A Ga atom (bonded to 4 O; 3.03 Å from the defect) at an O vacancy holding one H (charge +1; as H on metal; the missing O was bonded to 1 In, 1 Ga and 1 Zn; nearest metals Zn at 1.7 Å, Ga at 2.0 Å, In at 2.6 Å, Ga at 3.1 Å and Ga at 3.2 Å) in a-InGaZnO (In:Ga:Zn = 1:3:2) was studied in DFT-r2SCAN (remark: such values missed their lab check; a learned potential made the glass), where its quadrupole interaction constant C_Q of the ⁷¹Ga nucleus equals 21.1 MHz and its EFG asymmetry parameter η equals 0.74. Within DFT-r2SCAN, a Ga atom (bonded to 4 O; 3.97 Å from the defect) at interstitial H (charge -1; as H on metal; nearest metals Zn at 1.6 Å, In at 2.1 Å, Zn at 2.8 Å, In at 3.0 Å and Ga at 3.3 Å) in amorphous InGaZnO4 (remark: such values missed their lab check; a learned potential made the glass; usually not the lowest form at this charge) is found to have a quadrupole interaction constant C_Q of the ⁷¹Ga nucleus of 6.2 MHz and an EFG asymmetry parameter η of 0.55. Within LAK on r²SCAN geometries, a Ga atom (bonded to 4 O; 3.67 Å from the defect) at an O vacancy (charge +2; the missing O was bonded to 1 Ga and 2 Zn; nearest metals Ga at 1.8 Å, Zn at 2.6 Å, Zn at 3.0 Å, Zn at 3.3 Å and Zn at 3.5 Å) in a-InGaZnO (In:Ga:Zn = 1:3:6) (remark: such values missed their lab check; a learned potential made the glass; includes a lasting rearrangement of the glass) is found to have a quadrupole interaction constant C_Q of the ⁷¹Ga nucleus of -11.1 MHz. Within r²SCAN with semicore states, a Ga atom (bonded to 4 O at 1.81 to 1.88 Å) in am-Ga2O3 (defect-free quenched configuration #4) (remark: such values missed their lab check; a learned potential made the glass) is found to have a quadrupole interaction constant C_Q of the ⁷¹Ga nucleus of -21.9 MHz. A Ga atom (bonded to 4 O; 3.48 Å from the defect) at an O vacancy holding one H (charge -1; as H on metal; the missing O was bonded to 1 Ga and 2 Zn; nearest metals Zn at 2.0 Å, Zn at 2.0 Å, Ga at 2.1 Å, In at 2.6 Å and Ga at 3.3 Å) in amorphous In-Ga-Zn oxide (In:Ga:Zn = 5:1:3) was studied in HSE06 on r²SCAN geometries (remark: such values missed their lab check; a learned potential made the glass; metals trap two of the electrons, and in HSE06 such forms are almost never as stable as charge +1), where its quadrupole interaction constant C_Q of the ⁷¹Ga nucleus equals 17.7 MHz. A Ga atom (bonded to 5 O; to 4 O without the defect; 3.71 Å from the defect) at an O vacancy (charge +2; the missing O was bonded to 1 Ga and 3 Zn; nearest metals Ga at 2.1 Å, Zn at 2.2 Å, Zn at 2.2 Å, Zn at 2.2 Å and Ga at 3.0 Å) in amorphous GaZnO_x (Ga/Zn = 1/1) was studied in LAK on r²SCAN geometries (remark: such values missed their lab check; a learned potential made the glass; includes a lasting rearrangement of the glass), where its quadrupole interaction constant C_Q of the ⁷¹Ga nucleus equals -26.7 MHz. A Ga atom (bonded to 5 O at 1.88 to 2.01 Å) in a-InGaZnO (In:Ga:Zn = 2:1:1) (defect-free quenched configuration #7) was studied in LAK on r²SCAN geometries (remark: such values missed their lab check; a learned potential made the glass; the sign means little, as η is near 1), where its quadrupole interaction constant C_Q of the ⁷¹Ga nucleus equals -8.6 MHz. A Ga atom (with a share of the trapped electrons; neighbours O at 1.89, 1.91 and 2.00 Å; nearest metal In at 2.76 Å; 1.65 Å from the defect) at an O vacancy (charge 0; the missing O was bonded to 1 In, 2 Ga and 1 Zn; nearest metals Ga at 1.6 Å, In at 1.7 Å, Ga at 2.5 Å, Zn at 2.6 Å and In at 3.8 Å) in a-InGaZnO (In:Ga:Zn = 1:2:1) was studied in DFT-r2SCAN (remark: such values missed their lab check; a learned potential made the glass; the sign means little, as η is near 1), where its quadrupole interaction constant C_Q of the ⁷¹Ga nucleus equals -21.0 MHz and its EFG asymmetry parameter η equals 0.98. A Ga atom (bonded to 4 O; 3.04 Å from the defect) at interstitial H (charge -1; as H on metal; nearest metals Ga at 1.7 Å, Zn at 1.7 Å, In at 3.0 Å, Ga at 3.0 Å and In at 3.2 Å) in a-InGaZnO (In:Ga:Zn = 2:2:1) was studied in LAK on r²SCAN geometries (remark: such values missed their lab check; a learned potential made the glass; usually not the lowest form at this charge; includes a lasting rearrangement of the glass), where its quadrupole interaction constant C_Q of the ⁷¹Ga nucleus equals -18.3 MHz. A Ga atom (bonded to 4 O; 2.28 Å from the defect) at interstitial H (charge -1; as H on metal; nearest metals In at 1.8 Å, In at 2.2 Å, Ga at 2.3 Å, In at 2.6 Å and Ga at 3.5 Å) in amorphous InGaO_x (In/Ga = 2/1) was studied in LAK on r²SCAN geometries (remark: such values missed their lab check; a learned potential made the glass; usually not the lowest form at this charge), where its quadrupole interaction constant C_Q of the ⁷¹Ga nucleus equals 33.9 MHz. A Ga atom (with a share of the trapped electrons; neighbours O at 1.86, 1.88 and 1.91 Å; nearest metal Ga at 2.43 Å; 3.22 Å from the defect) at an O vacancy holding one H (charge -1; as H on metal; the missing O was bonded to 3 Ga; nearest metals Ga at 1.9 Å, Ga at 2.0 Å, Ga at 2.6 Å, Ga at 3.2 Å and Ga at 3.4 Å) in amorphous InGaO_x (In/Ga = 1/5) was studied in DFT-r2SCAN (remark: such values missed their lab check; a learned potential made the glass; metals trap two of the electrons, and in HSE06 such forms are almost never as stable as charge +1; the sign means little, as η is near 1), where its quadrupole interaction constant C_Q of the ⁷¹Ga nucleus equals -25.0 MHz and its EFG asymmetry parameter η equals 0.99. Within HSE06 on r²SCAN geometries, a Ga atom (neighbours O at 1.79, 1.84 and 1.85 Å; H at 1.60 Å; nearest metal Ga at 2.83 Å; 1.6 Å from the defect) at interstitial H (charge -1; as H on metal; nearest metals Ga at 1.6 Å, Zn at 1.8 Å, Ga at 2.9 Å, Ga at 3.2 Å and Zn at 3.2 Å) in amorphous GaZnO_x (Ga/Zn = 2/1) (remark: such values missed their lab check; a learned potential made the glass; usually not the lowest form at this charge; includes a lasting rearrangement of the glass) is found to have a quadrupole interaction constant C_Q of the ⁷¹Ga nucleus of -10.1 MHz and an EFG asymmetry parameter η of 0.54.